compound  symmetry  functional  shear modulus [GPa]  Young's modulus of elasticity [GPa]
Mn2Ge3O8  C2/m, #12  r²SCAN+U+rVV10  59  158
rocksalt RhH  -  DFT-r2SCAN  90.6  242
Ra2Ge  Fm-3m, #225  DFT-r2SCAN  11  28
ScTaRu2  Fm-3m  r²SCAN+rVV10  115  294
Zr3InC  Cmcm, #63  DFT-r2SCAN  84  207
Mg2Nb2VO8  C2/c  DFT-r2SCAN  67  176
La4AsTe3  Cmmm, #65  DFT-r2SCAN  31  79
CaGa  Cmcm, #63  DFT-r2SCAN  27  66
C15 CaIr2  Fd-3m  DFT-r2SCAN  73  193
InSbTe3  R3m  r²SCAN+rVV10  11  29.3
Sr3Pd2Sb3  Cmcm, #63  DFT-r2SCAN  33  84
Nb2AlB6  P6/mmm, #191  DFT-r2SCAN  162  400
MgV4O10  P-1, #2  r²SCAN+U  27  72
FeB-type YPt  Pnma, #62  r²SCAN+rVV10  37  101
TiZn  Fd-3m, #227  DFT-r2SCAN  43  114
HfNbB2  Amm2, #38  r²SCAN+rVV10  190  450